## amorphous-phase InGaZnO<sub>4</sub>, In atom (neighbours O at 2.13, 2.13, 2.18, 2.20, 2.23 and 2.37 Å; nearest metal Ga at 2.99 Å; 4.37 Å from the defect) at interstitial H (charge 0; as H on metal; nearest metals Zn at 1.7 Å, In at 2.2 Å, Ga at 2.7 Å, Ga at 3.1 Å and Ga at 3.2 Å)
LAK on r2SCAN geometries results
remark: a learned potential made the glass; the structure isn't a minimum in HSE06; this form is never the stable one in HSE06
local s spin magnetization inside the PAW sphere: -0.001 electrons
n<sub>p</sub>↑ − n<sub>p</sub>↓ within the atomic PAW sphere: -0.001 electrons
d-projected spin population within the atomic PAW sphere: 0.000 electrons

## amorphous oxide of Ga and Zn in the atomic ratio 1:1, O atom (neighbours Ga at 1.84 Å (which has 3 O), Zn at 1.92 Å (4 O), Zn at 1.95 Å (4 O); 3.33 Å from the defect) at an O vacancy holding one H (charge 0; as H on metal; the missing O was bonded to 2 Ga and 1 Zn; nearest metals Ga at 1.6 Å, Ga at 2.0 Å, Zn at 2.2 Å, Ga at 3.3 Å and Ga at 3.5 Å)
HSE06 on r2SCAN geometries results
remark: a learned potential made the glass; it may ionize in a larger cell; this form is never the stable one in HSE06
local s spin magnetization inside the PAW sphere: 0.008 electrons
n<sub>p</sub>↑ − n<sub>p</sub>↓ within the atomic PAW sphere: 0.047 electrons

## amorphous indium gallium zinc oxide with an atomic ratio of In:Ga:Zn = 2:3:1, In atom (neighbours O at 2.07, 2.10, 2.11, 2.12 and 2.20 Å; nearest metal Ga at 3.11 Å; 5.01 Å from the defect) at an O vacancy (charge +1; the missing O was bonded to 3 In; nearest metals In at 1.7 Å, In at 2.2 Å, In at 2.3 Å, Ga at 3.1 Å and Zn at 3.4 Å)
HSE06 on r2SCAN geometries results
remark: a learned potential made the glass; this form is never the stable one in HSE06
local s spin magnetization inside the PAW sphere: 0.005 electrons
n<sub>p</sub>↑ − n<sub>p</sub>↓ within the atomic PAW sphere: 0.003 electrons
d-projected spin population within the atomic PAW sphere: 0.001 electrons

## amorphous oxide of In and Ga in the atomic ratio 1:2, H atom (neighbours Ga at 1.68 Å (which has 4 O), Ga at 1.70 Å (4 O); nearest O at 2.47 and 2.52 Å) at an O vacancy holding one H (charge 0; as H on metal; the missing O was bonded to 1 In and 2 Ga; nearest metals Ga at 1.6 Å, Ga at 1.7 Å, In at 2.9 Å, Ga at 3.1 Å and Ga at 3.2 Å)
LAK on r2SCAN geometries results
remark: a learned potential made the glass; this form is never the stable one in HSE06
local s spin magnetization inside the PAW sphere: 0.002 electrons